Calculated properties

Within evGW@r2SCAN, orthorhombic LiSbS2 (space group Pnma, no. 62) (at 3 GPa) is found to have a computed minimum direct energy gap of 2.908 eV and a median optical transition energy of 5.563 eV.

Within HSEsol, a two-dimensional structure of aluminium oxychloride (AlOCl) is found to have a computed minimum direct energy gap of 7.630 eV.

tetragonal mercury(I) iodide (HgI) (space group I4/mmm, no. 139) (at 2 GPa) was studied in DD-RSH-CAM, where its computed minimum direct energy gap equals 2.444 eV.

Within r²SCAN, tetragonal magnesium boron nitride (Mg3BN3) (space group P4/mmm, no. 123) is found to have a computed minimum direct energy gap of 0.841 eV.